Computed values

With harmonic transition-state theory on optB88-vdW//rev-vdW-DF2, we obtain for the reaction Ru(C2H5)Cp(CO)2* + O* → Ru(C2H4)Cp(CO)2* + OH* on Ru(0001) precovered with 5.0 O per nm² (1.59 nm² cell) (remark: the same calculation in rev-vdW-DF2 missed its lab check on clean surfaces' barriers; may be too fast, as any rise to the separated fragments isn't counted) a log10 of the forward rate constant in s⁻¹ at 200 °C, per site at unit coverages of -4.7, a log10 of the forward rate constant in s⁻¹ at 300 °C, per site at unit coverages of -1.8 and a log10 of the forward rate constant in s⁻¹ at 400 °C, per site at unit coverages of 0.3. With harmonic transition-state theory on r²SCAN+rVV10//rev-vdW-DF2, we obtain for BHN(CH<sub>3</sub>)<sub>2</sub>(a) → BN(CH<sub>3</sub>)<sub>2</sub>(a) + H(a) on the Mo(111) facet (remark: the same calculation in rev-vdW-DF2 missed its lab check on barriers) a log10 of the rate constant of the forward reaction in s⁻¹ at 200 °C of 11.5, a log10 of the rate constant of the forward reaction in s⁻¹ at 300 °C of 11.8, a log10 of the rate constant of the forward reaction in s⁻¹ at 400 °C of 12.0 and a 300 °C reverse rate constant per site at unit coverages, log10(k/s⁻¹) of 9.7.